Calculated properties

CrNb4N5 (space group I4/m, no. 87) was studied in HSE06, where its net magnetization equals 0.27 μ_B/atom.